Ba2P2Se6 (barium hexaselenodiphosphate(IV)) (space group P2_1/c) was studied in HSE06, where its calculated bandgap equals 3.17 eV.
La3C12As2 (space group P-3m1) was studied in r2SCAN+D4, where its crystal density equals 4.85 g/cm^3, its energy relative to the most stable decomposition products equals 5 meV per atom and its electronic density of states at the Fermi level N(EF) equals 0.20 per eV per atom.
Cu2CdGeO4 (space group P2/c) was studied in r2SCAN, where its net spin moment equals 0.00 Bohr magnetons per atom.
Within r2SCAN+rVV10, Sr2Ag2SeSF2 (space group P4/nmm) is found to have a net spin moment of 0.00 Bohr magnetons per atom.
Hf7Al2C5 (space group R-3m) was studied in r2SCAN, where its formation enthalpy equals -0.93 eV/atom.
Within r2SCAN+rVV10, NaPrTe2 (space group Fd-3m) is found to have a formation enthalpy of -1.58 eV/atom.
Within r2SCAN, MoSn15Ge8Si7As (space group P1) is found to have a cell volume per atom of 27.9 Å³/atom.
Within r2SCAN, Cs2ZnZrSe4 (space group Fddd) is found to have a calculated minimum direct band gap of 2.91 eV.